At the DFT-HSE06 level, Y on Hf's site next to interstitial Cu in monoclinic HfO2 (P21/c) (charge +1, spin 1/2, about C1 symmetry, nucleus: O with 1 Cu at 1.91 Å, 2 Hf at 2.10 to 2.18 Å and 1 Y at 2.26 Å, 1.91 Å from the atom with the most spin) shows an a_iso(¹⁷O) of -39.4 MHz, an A_dip(¹⁷O) (A∥ = A_iso + 2A_dip) of -16.3 MHz, an oxygen-17 quadrupole coupling constant (QCC) of -3.86 MHz, an EFG asymmetry parameter η of 0.49, a spin density integrated over the atom's Voronoi cell of 0.090 electrons and a site-projected net spin of s character (PAW sphere) of 0.005 electrons.

At the DD-PBE0 on HSE06 geometries level, Se(O) in monoclinic ZrO2 (charge +1, spin 1/2, on the O site with 3 Zr at a mean 2.09 Å, about C1 symmetry, nucleus: O with 3 Zr at 2.09 to 2.18 Å, 3.04 Å from the atom with the most spin) (remark: this charge is never the stable one) shows an a_iso(¹⁷O) of -6.69 MHz, an A_dip(¹⁷O) (A∥ = A_iso + 2A_dip) of -3.93 MHz, an oxygen-17 quadrupole coupling constant (QCC) of 1.57 MHz and a spin density integrated over the atom's Voronoi cell of 0.028 electrons.

At the PBEsol on HSE06 geometries level, the (N(O)–Hf(Al)) defect complex in alpha-Al2O3 (charge +1, spin 1/2, about C1 symmetry, nucleus: O with 4 Al at 1.86 to 1.98 Å, 2.66 Å from the atom with the most spin) shows an a_iso(¹⁷O) of -2.49 MHz, an A_dip(¹⁷O) (A∥ = A_iso + 2A_dip) of -5.43 MHz, an oxygen-17 quadrupole coupling constant (QCC) of 2.14 MHz and a spin density integrated over the atom's Voronoi cell of 0.031 electrons.